At the r2SCAN meta-GGA level, ScTiCo2 (Fm-3m) shows a log moment slope with log volume of 1.86 and a hydrostatic bulk modulus of 129 GPa. At the r2SCAN meta-GGA level, Co4NiIr4 (I4/mmm) shows a log moment slope with log volume of 1.05 and a hydrostatic bulk modulus of 273 GPa. At the r2SCAN meta-GGA level, LaCo2As2 (P4/nmm) shows a log moment slope with log volume of 2.55 and a hydrostatic bulk modulus of 127 GPa. At the r2SCAN meta-GGA level, Ni2Pt9Au (P4/mmm) shows a log moment slope with log volume of 0.94 and a hydrostatic bulk modulus of 245 GPa.